DFT results

compound & system & theory & remark & C_Q(¹¹⁵In) [MHz] & EFG asymmetry parameter η \\
\hline
underdense amorphous InGaZnO$_4$ of density 5.24 g/cm³ & In atom (bonded to 5 O; 3.65 Å from the defect) at an O vacancy holding two H (charge 0; as two H on metals; the missing O was bonded to 2 Ga and 2 Zn; nearest metals Ga at 1.8 Å, Zn at 2.1 Å, Ga at 2.7 Å, Zn at 2.7 Å and Zn at 3.6 Å) & DFT (r2SCAN) & such values missed their lab check, which had only other elements; a learned potential made the glass; includes a lasting rearrangement of the glass & 172 & 0.74 \\